Calculated properties

crystal; space group; system; measured; method; result
trigonal Te; P3121; (0001) surface, 6.0 Å film; Te (P3121): electron affinity 4.6 eV; DFT (r2SCAN); electron affinity 5.54 eV
α-SnSe; -; Al substituting for Sn (AlSn), 25% Al; -; r2SCAN+rVV10; calculated highest occupied to lowest unoccupied eigenvalue gap 0.000 eV
Au2PbP2; Cmcm; -; -; PET-OMat-S (machine-learned potential); E_f -0.16 eV per atom
GaMgN; P4/nmm, no. 129; (100) slab, 6.3 Å film; -; PBEsol+D3(BJ); calculated electronic band gap 0.00 eV
ZnAl3C3; R3m; -; -; DFT (r2SCAN); density of electronic states g(E) within roughly 0.2 eV on either side of the Fermi level 0.453 states/eV per atom
ordered Mg0.25Cd0.25Zn0.5S; P3m1, no. 156; (11-20) slab, 5.9 Å film; -; HSE06@PBE; electron affinity 3.24 eV
ZnGaInO4; R3m, no. 160; -; -; SevenNet-0+D3(BJ) (machine-learned potential); E_f -1.74 eV per atom
Pt2AgZn; Pmmm; In substituting for Ag, under +1% of biaxial strain in the (100) plane ({100} on the underlying tetragonal axes), 1 in 8; -; DFT (r2SCAN); density of electronic states g(E) within roughly 0.4 eV on either side of the Fermi level 0.302 states/eV per atom